DFT results

| formula | space group | case | method | remark | result |
|---|---|---|---|---|---|
| MgMn2F6 | R-3 | - | TM | - | calculated band gap 2.29 eV |
| Au2SeCl2 | P-1 | - | r²SCAN | - | formation energy per atom -0.33 eV/atom |
| SrCaPd2O6 | Amm2 | - | MACE-MPA-0 (machine-learned potential) | - | average volume per atom 12.2 Å³/atom |
| CaAu2In | P63/mmc | Sn_{In} center, on 1 of 8 sublattice sites | r²SCAN+SOC | doubtful | substitution energy 0.23 eV |
| Fe5Ge3 | P63/mcm | Al_{Fe} center (8-fold site), on 1 of 20 sublattice sites | HSEsol | - | electronic DOS in a window of about ±0.4 eV centered on the Fermi energy 0.328 states/eV per atom; spin polarization P close to the Fermi level -21.71 %; total spin moment m_s of the cell 50.73 μB; largest on-site spin moment 3.101 μB |
| CaSnTeO6 | P312 | (11-20) surface, 10.6 Å film | HSE06 | - | E_vac − E_VBM 8.03 eV |
| Y3PTe2 | P-3m1 | (10-10) face, slab thickness = 7.1 Å | r²SCAN+SOC | - | workfunction 3.54 eV |
| Y2Ir3Ga | P63/mmc | (10-10) face, slab thickness = 9.5 Å | HISS | - | workfunction 3.31 eV |
| Cs2AgAuBr3Cl3 | Fmm2 | - | LDA | doubtful: it includes the strain energy of another functional's geometry | mixing enthalpy with respect to I4/mmm Cs2AgAuCl6 and I4/mmm Cs2AgAuBr6 4.663 meV/atom |
| Sb6S4Se2Te3 | - | neutral V_{Sb} center (site 5 of 6) in a sheet, 30-atom supercell | GAM | doubtful | workfunction 4.36 eV |
| CsNa2SbSe4 | I-42m | As_{Se} center, on 1 of 16 sublattice sites | PBEsol | - | total spin moment m_s of the cell 1 μB; largest on-site spin moment 0.448 μB |
| Np2Se5 | P42/nmc | (001) face, slab thickness = 5.2 Å | optB86b-vdW+SOC | - | workfunction 4.44 eV |